{"formula": "Ti6ZrSb6", "sg": "P6/mmm", "xc": "r2SCAN meta-GGA", "modulus of rigidity [GPa]": 70.2, "Young's modulus (Y) [GPa]": 172, "transverse contraction ratio": 0.23, "volumetric mass density [g/cc]": 7.09, "B [GPa]": 105, "universal elastic anisotropy (A_U)": 0.05}
{"formula": "CuRuSc2", "sg": "Fm-3m", "xc": "r2SCAN meta-GGA", "ħω_p (intraband, unscreened) [eV]": 5.40, "lowest bulk plasmon energy [eV]": 12.95, "−ε_1/ε_2 at 633 nm": 0.11, "fraction of incident sunlight absorbed by an opaque specimen [%]": 41, "daylight transmittance of a 10 nm film [%]": 33, "mean imaginary part of the interband dielectric function from 800 to 2500 nm": 31}